Simulation summary

r2SCAN run on FeBi2O6 (space group P42/mnm) finished: calculated density = 8.06 g/cm³, signed distance to the hull of all other phases (positive above) = 78 meV/atom, crystal binding energy relative to isolated atoms = 4.05 eV per atom, electronic DOS g(E_F) = 0.23 per eV per atom